Relaxed structures from a DFT study of atomic I adsorbed on Al/Ir-terminated IrAl(110) precovered with 7.8 Cl per nm²

They can include metastable forms and reference structures, such as a clean host or a free molecule. Learned potentials proposed many of the starting structures, and made any amorphous part.

A slab (Al32Cl8IIr32), relaxed in rev-vdW-DF2 with the first 32 atoms held:
73
Lattice="10.4141 0 0 -3.4714 9.8185 0 0 0 22.5" pbc="T T F"
Ir 0.868 1.227 6
Al 3.471 1.227 6
Ir 6.075 1.227 6
Al 8.678 1.227 6
Al 0 3.682 6
Ir 2.603 3.682 6
Al 5.207 3.682 6
Ir 7.81 3.682 6
Ir -0.868 6.136 6
Al 1.736 6.136 6
Ir 4.339 6.136 6
Al 6.943 6.136 6
Al -1.736 8.591 6
Ir 0.868 8.591 6
Al 3.471 8.591 6
Ir 6.075 8.591 6
Al 0 0 8.126
Ir 2.603 0 8.126
Al 5.207 0 8.126
Ir 7.81 0 8.126
Ir -0.868 2.455 8.126
Al 1.736 2.455 8.126
Ir 4.339 2.455 8.126
Al 6.943 2.455 8.126
Al -1.736 4.909 8.126
Ir 0.868 4.909 8.126
Al 3.471 4.909 8.126
Ir 6.075 4.909 8.126
Ir -2.603 7.364 8.126
Al 0 7.364 8.126
Ir 2.603 7.364 8.126
Al 5.207 7.364 8.126
Ir 0.866 1.224 10.213
Ir 6.074 1.234 10.184
Al 5.229 3.672 10.245
Ir 7.816 3.68 10.196
Al 1.744 6.128 10.246
Ir 4.344 6.134 10.223
Al 6.948 6.144 10.207
Ir 0.854 8.588 10.198
Al 3.446 8.614 10.237
Ir 6.058 8.614 10.224
Al 3.5 1.212 10.28
Al 8.662 1.23 10.252
Al 0.008 3.664 10.257
Ir 2.599 3.68 10.263
Ir -0.823 6.114 10.254
Al -1.737 8.6 10.253
Ir 7.6 0.138 12.232
Ir -0.798 2.363 12.234
Ir 6.143 4.935 12.226
Ir 2.502 7.426 12.197
Ir 7.732 7.37 12.219
Ir 4.394 2.495 12.282
Ir 0.887 4.891 12.329
Ir -0.783 9.749 12.283
Al 8.673 4.856 12.358
Al 5.158 7.45 12.432
Al 1.759 2.319 12.468
Al 3.567 4.942 12.494
Al -0.037 7.407 12.525
Al 6.943 9.796 12.787
Al 6.946 2.517 12.937
Al 1.689 9.751 13.101
Cl 1.888 3.628 14.328
Cl 3.485 6.476 14.302
Cl 0.03 6.112 14.394
Cl 5.231 9.264 14.368
Cl 1.641 0.223 14.52
Cl 8.702 2.824 14.51
Cl 5.227 2.645 14.623
I 7.008 6.095 14.625
Cl 1.651 9.274 15.22

A slab (Al32Cl8IIr32), relaxed in rev-vdW-DF2 with the first 32 atoms held:
73
Lattice="10.4141 0 0 -3.4714 9.8185 0 0 0 22.5" pbc="T T F"
Ir 0.868 1.227 6
Al 3.471 1.227 6
Ir 6.075 1.227 6
Al 8.678 1.227 6
Al 0 3.682 6
Ir 2.603 3.682 6
Al 5.207 3.682 6
Ir 7.81 3.682 6
Ir -0.868 6.136 6
Al 1.736 6.136 6
Ir 4.339 6.136 6
Al 6.943 6.136 6
Al -1.736 8.591 6
Ir 0.868 8.591 6
Al 3.471 8.591 6
Ir 6.075 8.591 6
Al 0 0 8.126
Ir 2.603 0 8.126
Al 5.207 0 8.126
Ir 7.81 0 8.126
Ir -0.868 2.455 8.126
Al 1.736 2.455 8.126
Ir 4.339 2.455 8.126
Al 6.943 2.455 8.126
Al -1.736 4.909 8.126
Ir 0.868 4.909 8.126
Al 3.471 4.909 8.126
Ir 6.075 4.909 8.126
Ir -2.603 7.364 8.126
Al 0 7.364 8.126
Ir 2.603 7.364 8.126
Al 5.207 7.364 8.126
Al 3.489 1.219 10.243
Ir 6.076 1.225 10.227
Al 8.675 1.233 10.248
Al -0.007 3.683 10.248
Ir 2.593 3.677 10.208
Al 5.197 3.676 10.227
Ir 7.814 3.679 10.218
Ir -0.865 6.136 10.227
Al 1.753 6.124 10.246
Ir 4.353 6.127 10.184
Al 6.945 6.148 10.227
Al -1.722 8.577 10.243
Al 3.489 8.579 10.246
Ir 6.076 8.603 10.209
Ir 0.909 1.198 10.276
Ir 0.879 8.583 10.264
Ir 4.439 2.387 12.224
Ir 1.007 4.817 12.244
Ir 5.963 4.989 12.191
Ir -2.506 7.293 12.224
Ir 4.471 9.719 12.244
Ir 9.493 2.492 12.266
Ir 2.675 7.314 12.264
Ir -0.795 9.767 12.3
Al 1.765 2.469 12.463
Al 0.051 7.235 12.544
Al 1.874 9.814 12.545
Al 6.938 9.785 12.464
Al 6.956 2.463 12.63
Al 8.675 4.894 12.632
Al 3.497 4.851 12.778
Al 5.27 7.359 12.778
Cl 1.415 0.841 14.212
Cl 0.43 8.901 14.314
Cl 6.863 0.684 14.377
Cl 6.928 4.309 14.361
Cl -0.091 5.574 14.377
Cl 3.737 3.179 14.489
Cl 6.926 7.693 14.488
Cl 9.48 2.502 14.667
I 3.271 6.891 14.962

A slab (Al32Cl8IIr32), relaxed in rev-vdW-DF2 with the first 32 atoms held:
73
Lattice="10.4141 0 0 -3.4714 9.8185 0 0 0 22.5" pbc="T T F"
Ir 0.868 1.227 6
Al 3.471 1.227 6
Ir 6.075 1.227 6
Al 8.678 1.227 6
Al 0 3.682 6
Ir 2.603 3.682 6
Al 5.207 3.682 6
Ir 7.81 3.682 6
Ir -0.868 6.136 6
Al 1.736 6.136 6
Ir 4.339 6.136 6
Al 6.943 6.136 6
Al -1.736 8.591 6
Ir 0.868 8.591 6
Al 3.471 8.591 6
Ir 6.075 8.591 6
Al 0 0 8.126
Ir 2.603 0 8.126
Al 5.207 0 8.126
Ir 7.81 0 8.126
Ir -0.868 2.455 8.126
Al 1.736 2.455 8.126
Ir 4.339 2.455 8.126
Al 6.943 2.455 8.126
Al -1.736 4.909 8.126
Ir 0.868 4.909 8.126
Al 3.471 4.909 8.126
Ir 6.075 4.909 8.126
Ir -2.603 7.364 8.126
Al 0 7.364 8.126
Ir 2.603 7.364 8.126
Al 5.207 7.364 8.126
Ir 0.855 1.232 10.183
Al 3.455 1.242 10.236
Ir 6.078 1.236 10.234
Al 8.675 1.226 10.231
Al 0.014 3.687 10.229
Ir 2.609 3.689 10.198
Ir 7.803 3.688 10.23
Ir -0.867 6.134 10.224
Al 6.94 6.134 10.247
Al -1.743 8.594 10.236
Ir 6.074 8.578 10.208
Al 5.208 3.686 10.256
Al 1.715 6.141 10.251
Ir 4.296 6.169 10.274
Ir 0.862 8.599 10.254
Al 3.458 8.608 10.252
Ir 2.59 0.017 12.232
Ir 7.749 0.06 12.246
Ir -0.719 2.384 12.192
Ir 4.174 2.538 12.241
Ir 0.769 4.962 12.239
Ir 7.697 7.454 12.243
Ir 6.114 4.898 12.272
Ir 2.517 7.415 12.299
Al 3.427 4.875 12.444
Al 5.204 0.143 12.547
Al 5.205 7.407 12.506
Al 10.376 0.007 12.568
Al 6.95 2.473 12.614
Al 8.657 4.902 12.582
Al -0.127 7.34 12.576
Al 1.716 2.47 12.993
Cl 3.667 6.406 14.214
Cl 8.668 3.152 14.316
Cl 1.294 8.382 14.325
Cl 5.273 1.846 14.373
Cl -1.641 6.829 14.405
Cl 1.995 0.717 14.592
Cl 1.373 4.17 14.558
Cl 6.151 4.935 14.668
I 5.198 9.477 14.84

A slab (Al32Cl8IIr32), relaxed in rev-vdW-DF2 with the first 32 atoms held:
73
Lattice="10.4141 0 0 -3.4714 9.8185 0 0 0 22.5" pbc="T T F"
Ir 0.868 1.227 6
Al 3.471 1.227 6
Ir 6.075 1.227 6
Al 8.678 1.227 6
Al 0 3.682 6
Ir 2.603 3.682 6
Al 5.207 3.682 6
Ir 7.81 3.682 6
Ir -0.868 6.136 6
Al 1.736 6.136 6
Ir 4.339 6.136 6
Al 6.943 6.136 6
Al -1.736 8.591 6
Ir 0.868 8.591 6
Al 3.471 8.591 6
Ir 6.075 8.591 6
Al 0 0 8.126
Ir 2.603 0 8.126
Al 5.207 0 8.126
Ir 7.81 0 8.126
Ir -0.868 2.455 8.126
Al 1.736 2.455 8.126
Ir 4.339 2.455 8.126
Al 6.943 2.455 8.126
Al -1.736 4.909 8.126
Ir 0.868 4.909 8.126
Al 3.471 4.909 8.126
Ir 6.075 4.909 8.126
Ir -2.603 7.364 8.126
Al 0 7.364 8.126
Ir 2.603 7.364 8.126
Al 5.207 7.364 8.126
Ir 0.872 1.241 10.207
Al 3.486 1.207 10.244
Ir 6.09 1.217 10.243
Al 8.699 1.221 10.23
Al 5.231 3.675 10.244
Ir 7.818 3.686 10.227
Ir -0.858 6.129 10.231
Ir 4.328 6.127 10.207
Al 6.929 6.133 10.225
Al -1.737 8.605 10.225
Ir 0.866 8.583 10.227
Al 3.484 8.574 10.23
Ir 6.088 8.582 10.182
Al 0.008 3.689 10.265
Ir 2.646 3.652 10.287
Al 1.732 6.127 10.264
Ir -0.744 2.333 12.248
Ir 6.171 4.857 12.229
Ir 2.759 7.287 12.248
Ir 7.676 7.459 12.184
Ir -0.787 9.744 12.229
Ir 4.349 9.811 12.213
Ir 4.441 2.382 12.283
Ir 0.828 4.938 12.319
Al 1.73 2.417 12.473
Al 7.078 2.494 12.549
Al 3.505 4.927 12.473
Al 1.743 9.677 12.549
Al -1.718 4.931 12.581
Al -0.015 7.34 12.581
Al 5.232 7.332 12.836
Al -3.433 9.805 12.833
Cl 3.235 3.234 14.209
Cl 5.72 1.478 14.31
Cl 8.565 2.995 14.388
Cl -1.796 6.791 14.354
Cl 1.766 8.109 14.387
Cl 1.679 0.338 14.509
Cl 5.446 5.665 14.509
Cl 5.191 9.213 14.545
I 0.835 4.933 15.059

A slab (Al32Cl8Ir32), relaxed in rev-vdW-DF2 with the first 32 atoms held:
72
Lattice="10.4141 0 0 -3.4714 9.8185 0 0 0 22.5" pbc="T T F"
Ir 0.868 1.227 6
Al 3.471 1.227 6
Ir 6.075 1.227 6
Al 8.678 1.227 6
Al 0 3.682 6
Ir 2.603 3.682 6
Al 5.207 3.682 6
Ir 7.81 3.682 6
Ir -0.868 6.136 6
Al 1.736 6.136 6
Ir 4.339 6.136 6
Al 6.943 6.136 6
Al -1.736 8.591 6
Ir 0.868 8.591 6
Al 3.471 8.591 6
Ir 6.075 8.591 6
Al 0 0 8.126
Ir 2.603 0 8.126
Al 5.207 0 8.126
Ir 7.81 0 8.126
Ir -0.868 2.455 8.126
Al 1.736 2.455 8.126
Ir 4.339 2.455 8.126
Al 6.943 2.455 8.126
Al -1.736 4.909 8.126
Ir 0.868 4.909 8.126
Al 3.471 4.909 8.126
Ir 6.075 4.909 8.126
Ir -2.603 7.364 8.126
Al 0 7.364 8.126
Ir 2.603 7.364 8.126
Al 5.207 7.364 8.126
Ir 0.879 1.224 10.216
Ir 6.084 1.231 10.198
Al 8.684 1.214 10.244
Al 0.006 3.681 10.222
Ir 2.611 3.677 10.226
Al 5.209 3.683 10.211
Ir 7.811 3.69 10.226
Ir -0.875 6.132 10.229
Al 1.716 6.152 10.248
Ir 4.31 6.158 10.231
Ir 0.848 8.601 10.196
Ir 6.069 8.587 10.225
Al 3.493 1.227 10.27
Al 6.939 6.145 10.26
Al -1.741 8.595 10.26
Al 3.444 8.612 10.258
Ir -0.736 2.372 12.188
Ir 6.026 4.885 12.221
Ir 0.746 4.96 12.217
Ir 2.433 7.491 12.243
Ir 7.699 0.082 12.251
Ir 4.373 2.524 12.259
Ir 7.684 7.477 12.268
Ir -0.757 9.766 12.261
Al 3.395 4.975 12.437
Al 6.987 2.475 12.489
Al 8.61 4.926 12.548
Al 5.165 7.378 12.502
Al 1.78 2.425 12.61
Al -0.072 7.342 12.618
Al -0.001 0.029 12.853
Al 5.199 0.075 13.067
Cl 8.594 3.202 14.318
Cl 3.642 6.67 14.281
Cl 5.252 3.625 14.384
Cl 1.651 4.029 14.369
Cl -1.61 6.864 14.445
Cl 1.727 0.536 14.481
Cl 5.299 9.521 14.488
Cl 5.223 0.074 15.228
